Simulation summary

Nb2IrCo3 in P63/mmc, neutral Co vacancy, 36-atom cell, from the pure elements
functional: PBEsol
defect formation energy: 2.19 eV

Ca₄AsP₇ in Cm, monoclinic
functional: optB88-vdW
volume: 20.9 A^3/atom